DFT results

When Cu3Si (Pm-3m) (on the lattice of Ni3Si) is calculated with OFR2, the D(E) averaged from about 0.2 eV below to about 0.2 eV above EF is 0.247 states/eV per atom and the mean magnitude of the group velocity on the Fermi surface is 10.26 10⁵ m/s.
When TaLi3Se4 (P-43m) is calculated with r2SCAN (remark: doubtful), the effective mass of electrons is 1.64 m0.
When Y2InGa (Amm2) is calculated with LDA (remark: doubtful), the mean magnitude of the group velocity on the Fermi surface is 2.847 10⁵ m/s.
When ScInCu2O4 (C2/m) (on the lattice of Cu2InAlO4) is calculated with HSE06, the calculated VBM–CBM gap is 2.89 eV.